Calculated properties

ZrWO4 (I41/amd), neutral Ne interstitial, 24-atom cell
functional: r2SCAN+SOC
electronic density of states near the Fermi level (within about 0.4 eV): 0.599 states/eV per atom

Al₂As₆BGa₃ (#156)
functional: M06-HF
calculated widest gap in the density of states around EF: 5.228 eV
calculated gap between the highest occupied and lowest unoccupied levels: 5.228 eV

NaF3 (R-3m), O substituting for F (4-fold site), 1 in 24
functional: PBEsol
calculated widest gap in the density of states around EF: 1.198 eV
calculated gap between the highest occupied and lowest unoccupied levels: 0.000 eV

AgSc₄Zn₅(110) slab (#123), t_film = 6.9 Å
functional: r2SCAN
γ_surf: 1.31 J m⁻²

La₂P₄PtRh₃ (#21)
functional: HSE06
electronic density of states near the Fermi level (within about 0.4 eV): 0.396 states/eV per atom

Ac₄AgCu₃O₄S₃Se (#8)
functional: r2SCAN
ΔEf: -2.24 eV/atom

Mg₆SSeTe₄ (#5)
functional: HSE06
calculated electronic band gap: 1.42 eV

Mo₂Nb₃W (#65)
functional: PBEsol
electronic density of states near the Fermi level (within about 0.4 eV): 0.682 states/eV per atom